{"formula": "N in fcc Rh (at the Σ5 (001) twist GB)", "case": "solute coverage 1.38 atoms/nm²", "xc": "DFT-PBEsol", "remark": "the same calculation in r2SCAN missed its lab check", "segregation energy from its most stable site in bulk Rh (negative if bound) (most stable site) [eV]": -0.85}